Within r²SCAN, rhombohedral TlZnCdBO3Cl2 (R3, rhombohedral) (pressure: 0.5 GPa) is found to have a volume of 22.4 Å³ per atom.
Within SevenNet-l3i5 (machine-learned potential), monoclinic Cs4NiPtSe4 (cesium nickel platinum selenide) (Cm, monoclinic) is found to have a volume of 34.3 Å³ per atom.